DFT results

Zr4SbN2S (space group P-6m2) by r2SCAN -> imaginary part of the dielectric constant due to interband transitions at 3 eV 12, imaginary part of the dielectric constant due to interband transitions at 5 eV 7.1